Calculated properties

r2SCAN+rVV10 predicts that LiCd$_{2}$GaTe$_{4}$ (No. 121) has a bulk elastic modulus of 36 GPa. r2SCAN+U gives ScTiOsO$_{6}$ (No. 102) a bulk elastic modulus of 226 GPa. r²SCAN predicts that Ti$_{2}$MoFe$_{6}$ (No. 156) has a bulk elastic modulus of 160 GPa. r²SCAN gives Cu$_{7}$MnFe$_{10}$O$_{24}$ (No. 12) a bulk elastic modulus of 176 GPa. r2SCAN+U gives Fe$_{11}$O$_{16}$ (No. 8) a bulk elastic modulus of 155 GPa. LDA gives rock-salt thorium nitride (No. 225) a bulk elastic modulus of 201 GPa. In the lab, it shows a bulk modulus of 175 GPa (NaCl-type, synchrotron XRD). r²SCAN predicts that NbO(PO4) (P41212) has a bulk elastic modulus of 104 GPa. r²SCAN gives NbV$_{2}$Si (No. 131) a bulk elastic modulus of 198 GPa.